{"formula": "AgAuPdSn", "sg": "P3m1", "case": "(11-20) surface, 4.6 Å film", "xc": "HSE03", "remark": "doubtful: it includes the strain energy of another functional's geometry", "surface energy [J/m²]": 0.73}
{"formula": "Y2Fe3Si", "sg": "P63/mmc", "case": "(10-10) surface, 13.2 Å film", "xc": "HISS", "density of states within about 0.2 eV of the Fermi level [states/eV per atom]": 0.298, "spin polarisation near the Fermi level [%]": 8.51}